Calculated properties

Task: estimate the Boltzmann equation in r²SCAN result for Ag2InBSe4 in I-4.
Answer: share of the lattice thermal conductivity that is tunnelling between modes at 300 K by the Boltzmann equation in r2SCAN 25.94 %, ratio of the best direction's lattice thermal conductivity to the worst's at 300 K by the Boltzmann equation in r2SCAN 1.30, lattice thermal conductivity in its worst direction at 300 K by the Boltzmann equation in r2SCAN 0.45 W/(m K), mean width of the phonons, as a share of their frequency, at 300 K by the Boltzmann equation in r2SCAN 5.56 %, mean lattice thermal conductivity at 300 K by the Boltzmann equation in r2SCAN 0.53 W/(m K) and mean lattice thermal conductivity in r2SCAN at 300 K in grains of 20 nm 0.432 W/(m K)

Q: What does Boltzmann equation in r²SCAN give for B3 aluminum monophosphide?
A: The share of the lattice thermal conductivity that is tunnelling between modes at 300 K by the Boltzmann equation in r2SCAN is 0.00 %, the ratio of the best direction's lattice thermal conductivity to the worst's at 300 K by the Boltzmann equation in r2SCAN is 1.00, the lattice thermal conductivity in its worst direction at 300 K by the Boltzmann equation in r2SCAN is 106.58 W/(m K), the mean width of the phonons, as a share of their frequency, at 300 K by the Boltzmann equation in r2SCAN is 0.30 % and the mean lattice thermal conductivity in r2SCAN at 300 K is 106.58 W/(m K).
When AlP (F-43m) is measured, the thermal conductivity is 0.9 W/(cm K) (300 K).